Relaxed structures from a DFT study of these cases:
- WOCl4 adsorbed on a full inhibitor layer of (dimethylamino)trimethylsilane (bound by SiMe3(NMe2) + H* → SiC3H9* + C2H7N; 2.7 per nm²) on amorphous Al2O3 with 7.2 OH per nm²
- the reaction O-H* + WOCl4 → O-WOCl3* + HCl at a full inhibitor layer of (dimethylamino)trimethylsilane (bound by SiMe3(NMe2) + H* → SiC3H9* + C2H7N; 2.7 per nm²) on amorphous Al2O3 with 7.2 OH per nm²
- the reaction O-[C3H9Si]* + WOCl4 → O-WCl4(O[C3H9Si])* at a full inhibitor layer of (dimethylamino)trimethylsilane (bound by SiMe3(NMe2) + H* → SiC3H9* + C2H7N; 2.7 per nm²) on amorphous Al2O3 with 7.2 OH per nm²
- WOCl4 adsorbed on a full inhibitor layer of (dimethylamino)trimethylsilane (bound by SiMe3(NMe2) + H* → SiC3H9* + C2H7N; 2.7 per nm²), less one molecule per cell, on amorphous Al2O3 with 7.2 OH per nm²
- the reaction O-H* + WOCl4 → O-WOCl3* + HCl at a full inhibitor layer of (dimethylamino)trimethylsilane (bound by SiMe3(NMe2) + H* → SiC3H9* + C2H7N; 2.7 per nm²), less one molecule per cell, on amorphous Al2O3 with 7.2 OH per nm²
- the reaction O-[C3H9Si]* + WOCl4 → O-WOCl3* + [C3H9Si]Cl at a full inhibitor layer of (dimethylamino)trimethylsilane (bound by SiMe3(NMe2) + H* → SiC3H9* + C2H7N; 2.7 per nm²), less one molecule per cell, on amorphous Al2O3 with 7.2 OH per nm²

They can include metastable forms and reference structures, such as a clean host or a free molecule. Learned potentials proposed many of the starting structures, and made any amorphous part.

A slab (Al36C9Cl4H38O62Si3W), relaxed in r2SCAN+rVV10 with the first 52 atoms held:
153
Lattice="10.3634 0 0 -0.0736 10.699 0 0 0 30" pbc="T T F"
H 0.559 4.656 6
H 9.607 0.713 6.199
H 5.632 10.403 6.731
O 0.467 5.129 6.829
O 9.748 10.666 6.761
H 9.216 6.821 7.071
O 5.081 10.394 7.52
H 5.85 3.325 7.611
H 1.074 0.032 7.696
O 8.667 6.339 7.703
O 9.895 2.857 7.856
O 7.309 9.059 7.923
O 7.394 1.112 8.008
O 5.21 2.731 8.013
O 2.407 3.369 8.13
Al 9.449 4.684 8.081
Al 1.776 5.05 8.104
O 2.843 6.349 8.106
Al 8.641 10.293 8.097
O 1.708 0.529 8.281
Al 1.059 2.227 8.485
Al 5.694 1.061 8.626
O 7.882 4.029 8.639
O 9.609 8.793 8.656
Al 8.473 2.212 8.85
Al 5.698 9.097 8.78
Al 8.071 7.672 8.858
O 3.776 9.044 9.201
Al 3.864 3.176 9.336
O 0.419 4.942 9.326
O 9.387 0.712 9.424
Al 3.141 7.388 9.432
O 4.031 1.361 9.509
O 6.329 7.542 9.528
Al 2.936 10.63 9.5
O 5.972 10.427 9.972
Al 6.879 4.149 10.114
O 0.801 2.328 10.245
O 5.134 4.168 10.174
Al 10.305 8.272 10.16
O 1.593 7.613 10.329
O 9.011 7.104 10.36
O 7.605 2.534 10.503
O 2.728 4.054 10.619
Al 0.226 0.58 10.739
O 4.096 6.629 10.674
Al 0.954 4.024 10.781
O 1.936 10.629 10.955
O 7.274 5.504 11.122
Al 5.875 6.843 11.183
O 9.971 9.604 11.252
Al 4.009 4.947 11.604
Al 5.899 10.117 11.637
Al 8.893 5.911 11.705
O 10.046 4.496 11.965
Al 7.995 1.823 12.105
Al 1.984 7.275 12.065
O 9.729 1.34 12.208
O 6.356 8.459 12.201
O 4.389 10.565 12.45
O 2.432 5.63 12.528
O 6.884 0.541 12.619
O 5.225 5.974 12.598
O 0.285 7.444 12.682
Al 2.579 10.392 12.746
O 4.524 3.608 12.783
Al 10.088 9.163 12.921
O 2.704 8.548 13.041
O 2.291 1.551 13.179
O 7.668 3.187 13.151
O 8.598 5.909 13.496
Al 0.526 1.365 13.556
O 0.819 10.335 13.6
Al 3.536 2.581 13.761
Al 6.054 3.354 13.802
Al 9.547 4.238 13.848
Al 7.048 8.553 13.901
O 8.792 8.606 13.914
Al 5.317 0.244 14.009
Al 2.192 5.415 14.258
Al 5.111 6.162 14.292
Al 9.933 7 14.415
O 5.065 1.925 14.459
O 0.491 5.414 14.521
O 10.336 2.678 14.557
O 3.544 10.188 14.715
O 2.652 3.759 14.801
O 3.456 6.568 14.756
O 6.466 7.157 14.781
O 6.016 4.747 14.876
Al 2.853 8.343 14.932
O 6.342 9.873 14.891
Al 7.602 5.694 15.098
H 1.871 3.378 15.247
O 1.023 7.968 15.183
O 8.555 4.223 15.403
O 8.134 1.235 15.487
H 3.358 10.569 15.592
O 8.837 6.795 15.889
Al 9.022 2.616 15.957
H 0.886 8.079 16.136
Al 7.368 10.575 16.241
H 8.56 7.657 16.277
H 0.744 10.287 16.302
O 3.276 8.47 16.625
H 4.186 2.422 16.891
H 4.772 5.51 16.887
O 8.405 9.332 16.863
Cl 3.166 1.601 17.053
H 3.028 5.415 17.127
H 0.707 5.021 17.241
H 6.302 7.755 17.169
Cl 6.098 3.251 17.427
C 0.632 10.4 17.385
C 3.954 5.797 17.548
O 6.406 0.432 17.627
H 0.489 0.751 17.593
O 9.494 2.551 17.595
H 0.481 7.142 17.718
H 1.842 3.82 17.896
Si 3.947 7.633 17.865
H 1.579 10.124 17.853
Si 9.583 9.359 18.027
C 1.027 4.5 18.149
C 5.763 7.991 18.089
H 9.269 6.957 18.449
C 10.132 7.619 18.391
H 6.015 9.009 18.369
H 4.123 5.265 18.488
H 8.143 5.157 18.665
Si 9.988 3.493 18.839
H 1.428 5.237 18.845
H 6.146 7.329 18.874
W 5.929 1.5 19.011
H 0.235 7.636 19.377
C 8.637 4.617 19.477
C 3.028 7.91 19.474
H 8.861 0.385 19.6
H 2.247 7.161 19.6
H 2.571 8.896 19.57
C 8.986 10.019 19.648
H 1.008 1.715 19.894
O 7.316 1.799 19.907
Cl 4.364 2.925 19.994
H 7.872 4.073 20.03
H 8.083 9.507 19.991
C 0.301 2.471 20.247
H 9.067 5.359 20.155
Cl 4.873 10.526 20.201
H 3.724 7.789 20.308
H 9.762 9.869 20.405
H 9.885 1.97 20.822
H 0.848 3.126 20.931

A slab (Al36C9Cl3H37O62Si3W), relaxed in r2SCAN+rVV10 with the first 52 atoms held:
151
Lattice="10.3634 0 0 -0.0736 10.699 0 0 0 30" pbc="T T F"
H 0.559 4.656 6
H 9.607 0.713 6.199
H 5.632 10.403 6.731
O 0.467 5.129 6.829
O 9.748 10.666 6.761
H 9.216 6.821 7.071
O 5.081 10.394 7.52
H 5.85 3.325 7.611
H 1.074 0.032 7.696
O 8.667 6.339 7.703
O 9.895 2.857 7.856
O 7.309 9.059 7.923
O 7.394 1.112 8.008
O 5.21 2.731 8.013
O 2.407 3.369 8.13
Al 9.449 4.684 8.081
Al 1.776 5.05 8.104
O 2.843 6.349 8.106
Al 8.641 10.293 8.097
O 1.708 0.529 8.281
Al 1.059 2.227 8.485
Al 5.694 1.061 8.626
O 7.882 4.029 8.639
O 9.609 8.793 8.656
Al 8.473 2.212 8.85
Al 5.698 9.097 8.78
Al 8.071 7.672 8.858
O 3.776 9.044 9.201
Al 3.864 3.176 9.336
O 0.419 4.942 9.326
O 9.387 0.712 9.424
Al 3.141 7.388 9.432
O 4.031 1.361 9.509
O 6.329 7.542 9.528
Al 2.936 10.63 9.5
O 5.972 10.427 9.972
Al 6.879 4.149 10.114
O 0.801 2.328 10.245
O 5.134 4.168 10.174
Al 10.305 8.272 10.16
O 1.593 7.613 10.329
O 9.011 7.104 10.36
O 7.605 2.534 10.503
O 2.728 4.054 10.619
Al 0.226 0.58 10.739
O 4.096 6.629 10.674
Al 0.954 4.024 10.781
O 1.936 10.629 10.955
O 7.274 5.504 11.122
Al 5.875 6.843 11.183
O 9.971 9.604 11.252
Al 4.009 4.947 11.604
Al 5.912 10.114 11.636
Al 8.89 5.918 11.71
O 10.05 4.508 11.961
Al 7.999 1.827 12.099
Al 1.981 7.267 12.071
O 9.733 1.339 12.204
O 6.378 8.448 12.181
O 4.384 10.539 12.434
O 2.445 5.632 12.547
O 6.885 0.558 12.591
O 5.223 5.981 12.612
O 0.281 7.445 12.685
Al 2.576 10.377 12.735
O 4.529 3.61 12.778
Al 10.086 9.161 12.922
O 2.706 8.533 13.058
O 2.312 1.533 13.166
O 7.673 3.185 13.151
Al 0.544 1.358 13.535
O 8.603 5.912 13.507
O 0.826 10.329 13.594
Al 3.541 2.581 13.754
Al 6.057 3.352 13.788
Al 9.577 4.258 13.832
Al 7.058 8.524 13.878
O 8.805 8.606 13.942
Al 5.261 0.233 14
Al 2.207 5.406 14.282
Al 5.125 6.145 14.317
O 5.068 1.922 14.449
Al 9.937 7.01 14.435
O 0.056 2.719 14.498
O 0.502 5.435 14.515
O 3.55 10.192 14.727
O 2.629 3.728 14.792
O 3.469 6.546 14.813
O 6.49 7.139 14.781
O 6.348 9.878 14.791
O 6.027 4.719 14.899
Al 2.851 8.336 14.948
H 1.78 3.345 15.11
Al 7.618 5.662 15.12
O 1.019 7.978 15.2
O 8.605 4.199 15.398
O 8.356 1.183 15.503
H 3.39 10.545 15.626
Al 9.187 2.614 15.942
O 8.845 6.787 15.928
H 0.864 8.181 16.135
Al 7.311 10.629 16.123
H 8.498 7.627 16.302
H 0.293 10.149 16.464
O 3.256 8.516 16.632
O 8.04 9.317 16.98
O 6.115 0.747 17.101
H 4.347 5.54 17.131
H 5.706 6.696 17.064
H 2.131 4.089 17.229
H 0.805 5.278 17.162
Cl 3.263 1.235 17.343
O 9.943 2.57 17.466
C 0.35 10.081 17.556
C 4.851 6.349 17.656
Cl 6.884 3.451 17.841
C 1.399 4.638 17.825
H 1.237 9.506 17.824
H 0.573 0.403 17.909
Si 3.824 7.868 18.021
W 5.324 1.861 18.285
Si 9.095 9.442 18.255
H 9.643 7.006 18.368
H 5.861 9.288 18.382
H 1.96 5.264 18.511
H 5.256 5.937 18.582
Si 0.242 3.443 18.677
H 1.501 7.239 18.796
C 9.209 7.758 19.028
C 4.999 8.957 18.958
H 8.732 5.07 19.094
H 8.486 0.953 19.169
C 2.428 7.595 19.239
Cl 4.08 3.559 19.289
H 8.203 7.418 19.293
H 4.496 9.823 19.384
H 1.789 1.633 19.54
C 8.481 10.628 19.546
C 9.353 4.397 19.682
H 2.211 8.539 19.747
O 5.693 1.128 19.751
H 5.378 8.374 19.805
C 1.046 2.322 19.936
H 9.801 7.779 19.945
H 7.511 10.336 19.947
H 2.725 6.878 20.011
H 8.694 3.72 20.23
H 0.263 1.738 20.425
H 9.885 5.007 20.419
H 9.193 10.638 20.376
H 1.53 2.923 20.71

A slab (Al36C9Cl4H38O62Si3W), relaxed in r2SCAN+rVV10 with the first 52 atoms held:
153
Lattice="10.3634 0 0 -0.0736 10.699 0 0 0 30" pbc="T T F"
H 0.559 4.656 6
H 9.607 0.713 6.199
H 5.632 10.403 6.731
O 0.467 5.129 6.829
O 9.748 10.666 6.761
H 9.216 6.821 7.071
O 5.081 10.394 7.52
H 5.85 3.325 7.611
H 1.074 0.032 7.696
O 8.667 6.339 7.703
O 9.895 2.857 7.856
O 7.309 9.059 7.923
O 7.394 1.112 8.008
O 5.21 2.731 8.013
O 2.407 3.369 8.13
Al 9.449 4.684 8.081
Al 1.776 5.05 8.104
O 2.843 6.349 8.106
Al 8.641 10.293 8.097
O 1.708 0.529 8.281
Al 1.059 2.227 8.485
Al 5.694 1.061 8.626
O 7.882 4.029 8.639
O 9.609 8.793 8.656
Al 8.473 2.212 8.85
Al 5.698 9.097 8.78
Al 8.071 7.672 8.858
O 3.776 9.044 9.201
Al 3.864 3.176 9.336
O 0.419 4.942 9.326
O 9.387 0.712 9.424
Al 3.141 7.388 9.432
O 4.031 1.361 9.509
O 6.329 7.542 9.528
Al 2.936 10.63 9.5
O 5.972 10.427 9.972
Al 6.879 4.149 10.114
O 0.801 2.328 10.245
O 5.134 4.168 10.174
Al 10.305 8.272 10.16
O 1.593 7.613 10.329
O 9.011 7.104 10.36
O 7.605 2.534 10.503
O 2.728 4.054 10.619
Al 0.226 0.58 10.739
O 4.096 6.629 10.674
Al 0.954 4.024 10.781
O 1.936 10.629 10.955
O 7.274 5.504 11.122
Al 5.875 6.843 11.183
O 9.971 9.604 11.252
Al 4.009 4.947 11.604
Al 5.91 10.099 11.63
Al 8.887 5.933 11.684
O 10.024 4.542 11.904
Al 8.028 1.803 12.077
Al 2.008 7.252 12.095
O 6.401 8.432 12.178
O 9.744 1.301 12.252
O 4.411 10.502 12.472
O 6.907 0.536 12.572
O 2.502 5.626 12.623
O 5.238 5.965 12.612
O 4.498 3.575 12.749
O 0.28 7.424 12.651
Al 2.571 10.406 12.704
Al 10.124 9.13 12.899
O 7.662 3.14 13.139
O 2.712 8.549 13.069
O 2.342 1.44 13.318
O 8.607 5.918 13.49
O 0.872 10.244 13.588
Al 6.031 3.346 13.717
Al 9.626 4.323 13.744
Al 0.375 1.209 13.79
Al 3.54 2.564 13.819
Al 7.101 8.484 13.854
Al 5.39 0.213 14.002
O 8.845 8.622 13.963
O 0.405 2.973 14.116
Al 5.135 6.144 14.315
O 5.122 1.896 14.397
Al 2.278 5.397 14.395
O 0.542 5.465 14.435
Al 9.979 7.008 14.418
O 6.517 7.123 14.774
O 6.633 9.946 14.77
H 0.943 3.224 14.88
O 6.063 4.701 14.866
O 3.514 6.64 14.858
O 3.861 10.039 14.862
O 2.999 3.832 15.029
Al 2.829 8.379 14.967
O 9.377 1.054 15.102
Al 7.644 5.616 15.085
O 0.997 7.976 15.177
O 8.656 4.104 15.307
Al 8.005 10.641 15.714
H 3.69 10.339 15.769
O 8.881 6.721 15.893
Al 8.79 2.527 16.077
H 0.904 8.121 16.131
O 7.278 1.507 16.234
H 8.594 7.543 16.329
Cl 1.912 1.541 16.497
H 6.413 1.745 16.6
O 2.858 8.659 16.72
H 5.607 7.671 16.78
O 4.689 2.56 16.93
O 8.513 9.531 16.926
W 3.219 3.426 17.09
Cl 1.252 4.831 17.171
Cl 4.339 5.369 17.457
O 9.323 2.666 17.695
H 6.752 4.303 17.67
H 8.11 5.455 17.688
C 5.506 8.186 17.732
H 6.142 9.069 17.672
H 0.307 7.409 18.049
H 4.479 0.412 18.063
Si 3.739 8.699 18.096
H 0.972 10.273 18.159
C 7.527 4.76 18.294
H 5.926 7.538 18.503
Si 9.102 9.35 18.469
H 10.309 0.882 18.607
H 9.093 6.848 18.599
C 9.824 7.647 18.698
C 3.896 10.439 18.761
C 0.126 10.538 18.797
H 3.013 0.19 19.022
Si 8.632 3.413 18.977
H 7.011 5.331 19.07
H 2.51 6.751 19.103
H 6.742 1.815 19.286
Cl 2.89 2.976 19.281
C 2.944 7.688 19.454
H 7.004 10.247 19.552
H 0.214 4.795 19.716
H 10.203 7.601 19.724
H 4.507 10.411 19.67
C 7.769 9.505 19.775
H 0.455 10.438 19.836
C 7.507 2.265 19.926
H 2.149 8.265 19.932
H 7.269 8.549 19.934
C 9.895 4.076 20.172
H 3.683 7.45 20.225
H 8.055 1.459 20.416
H 0.13 3.259 20.584
H 6.984 2.828 20.705
H 8.237 9.789 20.722
H 9.39 4.568 21.008

A slab (Al36C9H38O61Si3), relaxed in r2SCAN+rVV10 with the first 52 atoms held:
147
Lattice="10.3634 0 0 -0.0736 10.699 0 0 0 27.5" pbc="T T F"
H 0.559 4.656 6
H 9.607 0.713 6.199
H 5.632 10.403 6.731
O 0.467 5.129 6.829
O 9.748 10.666 6.761
H 9.216 6.821 7.071
O 5.081 10.394 7.52
H 5.85 3.325 7.611
H 1.074 0.032 7.696
O 8.667 6.339 7.703
O 9.895 2.857 7.856
O 7.309 9.059 7.923
O 7.394 1.112 8.008
O 5.21 2.731 8.013
O 2.407 3.369 8.13
Al 9.449 4.684 8.081
Al 1.776 5.05 8.104
O 2.843 6.349 8.106
Al 8.641 10.293 8.097
O 1.708 0.529 8.281
Al 1.059 2.227 8.485
Al 5.694 1.061 8.626
O 7.882 4.029 8.639
O 9.609 8.793 8.656
Al 8.473 2.212 8.85
Al 5.698 9.097 8.78
Al 8.071 7.672 8.858
O 3.776 9.044 9.201
Al 3.864 3.176 9.336
O 0.419 4.942 9.326
O 9.387 0.712 9.424
Al 3.141 7.388 9.432
O 4.031 1.361 9.509
O 6.329 7.542 9.528
Al 2.936 10.63 9.5
O 5.972 10.427 9.972
Al 6.879 4.149 10.114
O 0.801 2.328 10.245
O 5.134 4.168 10.174
Al 10.305 8.272 10.16
O 1.593 7.613 10.329
O 9.011 7.104 10.36
O 7.605 2.534 10.503
O 2.728 4.054 10.619
Al 0.226 0.58 10.739
O 4.096 6.629 10.674
Al 0.954 4.024 10.781
O 1.936 10.629 10.955
O 7.274 5.504 11.122
Al 5.875 6.843 11.183
O 9.971 9.604 11.252
Al 4.009 4.947 11.604
Al 5.879 10.122 11.643
Al 8.89 5.927 11.704
O 10.063 4.552 11.952
Al 8.007 1.816 12.092
Al 1.993 7.282 12.085
O 9.727 1.311 12.202
O 6.372 8.454 12.194
O 4.38 10.534 12.512
O 6.87 0.557 12.582
O 2.472 5.651 12.557
O 5.237 5.97 12.615
O 0.284 7.446 12.679
Al 2.542 10.389 12.694
O 4.499 3.595 12.802
Al 10.09 9.145 12.902
O 2.747 8.529 13.086
O 7.611 3.118 13.178
O 2.3 1.433 13.3
O 8.624 5.934 13.511
O 0.885 10.236 13.531
Al 0.371 1.222 13.716
Al 3.504 2.548 13.786
Al 6.016 3.335 13.809
Al 9.699 4.347 13.825
Al 7.073 8.52 13.873
Al 5.348 0.23 14.048
O 8.822 8.621 13.969
Al 2.255 5.397 14.289
Al 5.148 6.146 14.319
O 0.226 2.89 14.355
O 5.051 1.909 14.501
O 0.554 5.523 14.535
Al 9.964 7.053 14.455
H 1.601 3.337 14.795
O 2.57 3.712 14.777
O 6.501 7.153 14.796
O 6.611 9.996 14.793
O 9.415 0.847 14.938
O 6.045 4.721 14.923
O 3.505 6.542 14.859
O 3.861 9.995 14.931
Al 2.853 8.322 14.967
Al 7.656 5.627 15.1
O 1.005 8.038 15.208
O 8.658 4.16 15.355
Al 8.024 10.674 15.693
Al 9.263 2.521 15.783
O 8.86 6.765 15.944
H 3.836 10.159 15.887
H 0.907 8.148 16.164
O 7.632 1.626 16.315
H 8.544 7.604 16.332
O 3.03 8.424 16.729
O 8.388 9.494 16.896
H 2.987 2.42 17.038
H 7.076 1.856 17.06
H 1.915 5.218 17.051
O 10.225 2.532 17.206
H 5.735 6.72 17.172
H 0.235 5.512 17.508
H 5.85 9.583 17.53
H 0.635 0.177 17.622
H 4.331 5.705 17.553
C 1.168 5.043 17.83
C 4.926 6.557 17.889
H 1.063 9.209 17.94
C 2.61 2.381 18.064
Si 3.907 8.124 18.062
Si 0.937 3.222 18.205
C 5.095 9.546 18.32
C 0.442 10.029 18.302
H 2.565 1.335 18.373
Si 8.995 9.629 18.426
H 4.566 10.506 18.354
H 3.345 2.885 18.699
H 1.522 5.556 18.727
H 5.388 6.289 18.844
H 9.258 7.191 18.787
H 8.635 1.297 18.944
H 7.179 0.34 19.291
C 8.268 0.349 19.345
H 7.648 7.724 19.274
C 8.706 7.995 19.281
H 5.625 9.437 19.269
H 0.846 10.328 19.273
H 1.882 7.52 19.419
C 2.848 7.992 19.602
C 0.347 3.08 19.973
H 2.652 8.978 20.029
H 9.743 3.571 20.107
H 0.237 2.04 20.287
H 9.037 8.027 20.322
H 8.545 0.319 20.403
H 3.367 7.403 20.363
H 1.057 3.561 20.652

A slab (Al36C9Cl4H38O62Si3W), relaxed in r2SCAN+rVV10 with the first 52 atoms held:
153
Lattice="10.3634 0 0 -0.0736 10.699 0 0 0 30" pbc="T T F"
H 0.559 4.656 6
H 9.607 0.713 6.199
H 5.632 10.403 6.731
O 0.467 5.129 6.829
O 9.748 10.666 6.761
H 9.216 6.821 7.071
O 5.081 10.394 7.52
H 5.85 3.325 7.611
H 1.074 0.032 7.696
O 8.667 6.339 7.703
O 9.895 2.857 7.856
O 7.309 9.059 7.923
O 7.394 1.112 8.008
O 5.21 2.731 8.013
O 2.407 3.369 8.13
Al 9.449 4.684 8.081
Al 1.776 5.05 8.104
O 2.843 6.349 8.106
Al 8.641 10.293 8.097
O 1.708 0.529 8.281
Al 1.059 2.227 8.485
Al 5.694 1.061 8.626
O 7.882 4.029 8.639
O 9.609 8.793 8.656
Al 8.473 2.212 8.85
Al 5.698 9.097 8.78
Al 8.071 7.672 8.858
O 3.776 9.044 9.201
Al 3.864 3.176 9.336
O 0.419 4.942 9.326
O 9.387 0.712 9.424
Al 3.141 7.388 9.432
O 4.031 1.361 9.509
O 6.329 7.542 9.528
Al 2.936 10.63 9.5
O 5.972 10.427 9.972
Al 6.879 4.149 10.114
O 0.801 2.328 10.245
O 5.134 4.168 10.174
Al 10.305 8.272 10.16
O 1.593 7.613 10.329
O 9.011 7.104 10.36
O 7.605 2.534 10.503
O 2.728 4.054 10.619
Al 0.226 0.58 10.739
O 4.096 6.629 10.674
Al 0.954 4.024 10.781
O 1.936 10.629 10.955
O 7.274 5.504 11.122
Al 5.875 6.843 11.183
O 9.971 9.604 11.252
Al 4.009 4.947 11.604
Al 5.876 10.106 11.634
Al 8.888 5.925 11.708
O 10.071 4.542 11.964
Al 7.996 1.8 12.087
Al 2.005 7.286 12.079
O 9.725 1.311 12.225
O 6.364 8.439 12.181
O 4.381 10.553 12.473
O 6.876 0.527 12.586
O 2.482 5.659 12.571
O 5.237 5.972 12.616
O 0.295 7.452 12.672
Al 2.551 10.404 12.702
O 4.486 3.603 12.795
Al 10.104 9.153 12.9
O 2.752 8.541 13.067
O 7.582 3.07 13.195
O 2.268 1.463 13.29
O 8.636 5.945 13.506
O 0.889 10.244 13.548
Al 0.367 1.224 13.747
Al 3.492 2.555 13.772
Al 5.995 3.345 13.815
Al 9.721 4.362 13.835
Al 7.075 8.493 13.852
O 8.818 8.651 13.947
Al 5.365 0.246 14.01
Al 2.278 5.425 14.309
Al 5.153 6.157 14.318
Al 9.967 7.052 14.42
O 5.03 1.911 14.479
O 0.181 2.869 14.461
O 0.572 5.52 14.544
O 2.583 3.725 14.79
O 6.512 7.146 14.804
O 6.576 9.946 14.776
O 3.8 10.072 14.844
H 1.632 3.358 14.86
O 6.019 4.724 14.927
O 3.519 6.59 14.87
Al 2.845 8.369 14.95
O 9.418 0.817 15.01
Al 7.638 5.641 15.185
O 1.009 8.037 15.178
O 8.624 4.164 15.286
Al 9.033 2.498 15.693
Al 7.994 10.593 15.684
H 3.707 10.344 15.769
O 8.907 6.795 15.888
H 0.9 8.166 16.131
O 7.461 1.554 16.16
H 8.603 7.615 16.322
O 2.96 8.581 16.707
H 1.467 5.176 16.91
O 8.394 9.418 16.885
H 6.976 1.787 16.97
H 5.398 10.663 17.123
H 6.108 7.877 17.218
H 3.202 5.03 17.26
H 0.999 10.231 17.308
O 9.361 2.836 17.487
C 2.249 5.403 17.643
H 2.317 6.485 17.729
H 4.984 6.592 17.682
H 3.964 0.623 17.8
H 0.049 0.892 17.796
Cl 7.527 5.152 17.901
H 0.314 7.325 17.876
C 5.349 7.588 17.948
C 4.658 10.55 17.92
Si 3.948 8.816 17.983
H 2.028 2.284 18.107
C 0.317 10.597 18.083
Si 9.264 9.398 18.295
C 9.992 7.715 18.629
H 9.209 6.971 18.773
H 5.25 0.07 18.857
H 3.508 2.785 18.933
H 5.84 7.499 18.919
H 0.964 0.009 19.002
C 2.418 2.747 19.016
Cl 6.846 2.307 19.113
W 8.896 3.587 19.054
O 0.108 4.479 19.201
Si 1.811 4.492 19.196
H 0.184 7.79 19.569
C 3.051 8.642 19.61
H 2.573 7.669 19.707
C 8.143 9.715 19.744
H 7.596 10.654 19.689
H 7.42 8.896 19.803
H 2.287 9.405 19.758
H 2.166 2.107 19.86
H 3.775 8.733 20.425
Cl 9.69 1.959 20.468
H 8.713 9.713 20.676
C 2.308 5.224 20.821
H 3.377 5.45 20.842
Cl 8.089 4.781 20.922
H 1.76 6.139 21.045
H 2.101 4.507 21.619

A slab (Al36C6Cl4H30O62Si2W), relaxed in r2SCAN+rVV10 with the first 52 atoms held:
141
Lattice="10.3634 0 0 -0.0736 10.699 0 0 0 30" pbc="T T F"
H 0.559 4.656 6
H 9.607 0.713 6.199
H 5.632 10.403 6.731
O 0.467 5.129 6.829
O 9.748 10.666 6.761
H 9.216 6.821 7.071
O 5.081 10.394 7.52
H 5.85 3.325 7.611
H 1.074 0.032 7.696
O 8.667 6.339 7.703
O 9.895 2.857 7.856
O 7.309 9.059 7.923
O 7.394 1.112 8.008
O 5.21 2.731 8.013
O 2.407 3.369 8.13
Al 9.449 4.684 8.081
Al 1.776 5.05 8.104
O 2.843 6.349 8.106
Al 8.641 10.293 8.097
O 1.708 0.529 8.281
Al 1.059 2.227 8.485
Al 5.694 1.061 8.626
O 7.882 4.029 8.639
O 9.609 8.793 8.656
Al 8.473 2.212 8.85
Al 5.698 9.097 8.78
Al 8.071 7.672 8.858
O 3.776 9.044 9.201
Al 3.864 3.176 9.336
O 0.419 4.942 9.326
O 9.387 0.712 9.424
Al 3.141 7.388 9.432
O 4.031 1.361 9.509
O 6.329 7.542 9.528
Al 2.936 10.63 9.5
O 5.972 10.427 9.972
Al 6.879 4.149 10.114
O 0.801 2.328 10.245
O 5.134 4.168 10.174
Al 10.305 8.272 10.16
O 1.593 7.613 10.329
O 9.011 7.104 10.36
O 7.605 2.534 10.503
O 2.728 4.054 10.619
Al 0.226 0.58 10.739
O 4.096 6.629 10.674
Al 0.954 4.024 10.781
O 1.936 10.629 10.955
O 7.274 5.504 11.122
Al 5.875 6.843 11.183
O 9.971 9.604 11.252
Al 4.009 4.947 11.604
Al 5.878 10.121 11.647
Al 8.89 5.927 11.704
O 10.075 4.563 11.957
Al 8.004 1.816 12.092
Al 1.997 7.276 12.083
O 9.73 1.315 12.198
O 6.375 8.452 12.192
O 4.38 10.516 12.548
O 6.872 0.555 12.571
O 2.478 5.647 12.564
O 5.231 5.967 12.612
O 0.298 7.454 12.68
Al 2.536 10.398 12.687
O 4.489 3.593 12.813
Al 10.1 9.147 12.896
O 2.754 8.533 13.082
O 7.589 3.111 13.172
O 2.302 1.432 13.303
O 8.644 5.948 13.508
O 0.883 10.244 13.541
Al 0.368 1.243 13.715
Al 3.502 2.545 13.802
Al 6.008 3.326 13.818
Al 9.729 4.381 13.835
Al 7.088 8.519 13.872
O 8.84 8.626 13.969
Al 5.351 0.214 14.073
O 0.241 2.914 14.349
Al 2.273 5.381 14.298
Al 5.156 6.14 14.317
O 5.04 1.891 14.509
O 0.582 5.571 14.55
Al 9.963 7.077 14.471
H 1.608 3.338 14.833
O 2.58 3.708 14.801
O 3.504 6.562 14.848
O 6.515 7.138 14.762
O 6.635 10.001 14.777
O 9.413 0.879 14.929
O 6.04 4.716 14.925
Al 2.873 8.315 14.932
O 3.856 9.926 15.024
Al 7.652 5.638 15.097
O 8.655 4.175 15.326
O 1.017 8.11 15.252
Al 8.037 10.678 15.694
Al 9.235 2.539 15.777
H 0.665 8.807 15.826
O 8.859 6.766 15.937
H 3.877 10.204 15.961
O 7.612 1.618 16.31
H 8.564 7.595 16.365
O 3.109 8.21 16.832
O 8.579 9.491 16.814
H 7.058 1.835 17.063
H 0.695 5.645 17.062
O 5.712 8.586 17.052
O 10.169 2.624 17.209
H 2.148 4.646 17.326
H 2.35 7.792 17.268
H 1.293 9.653 17.507
H 0.672 0.591 17.56
C 1.244 5.047 17.795
C 0.636 10.324 18.067
Cl 4.816 6.02 18.165
W 4.581 8.322 18.291
Si 9.28 9.655 18.31
Cl 4.111 10.66 18.289
Si 0.163 3.652 18.425
H 8.397 4.924 18.351
H 9.966 7.291 18.524
H 1.56 5.694 18.617
H 8.631 1.211 18.973
H 1.139 10.475 19.025
C 8.938 4.362 19.118
H 8.323 7.515 19.119
C 9.316 7.966 19.083
H 7.31 0.054 19.238
C 8.389 0.202 19.315
H 2.001 2.283 19.373
H 8.278 3.574 19.491
Cl 2.609 7.994 19.662
C 1.091 2.746 19.764
H 9.129 5.048 19.946
H 9.702 8.011 20.105
Cl 5.854 8.505 20.149
H 0.487 1.956 20.216
H 8.651 0.144 20.375
H 1.385 3.436 20.559
